Q: What does r²SCAN+SOC give for Fe₂PuSi₂ (space group I4/mmm) (remark: not the ground state)?
A: The electronic DOS in a window of about ±0.4 eV centered on the Fermi energy is 1.169 states/eV per atom, the maximum atom-resolved spin moment is 4.533 μ_B and the magnitude of the largest atomic orbital magnetic moment is 1.658 μ_B.

Q: What does r2SCAN give for Ag₃CuLaSi₂ (space group Amm2)?
A: The a-axis length is 4.202 Å, the unit-cell parameter b is 4.316 Å, the length of lattice vector c is 14.08 Å, the density is 7.572 g/cm3, the mean nearest-neighbour distance is 2.591 Å and the shortest Ag–neighbor distance in the first coordination shell is 2.525 Å.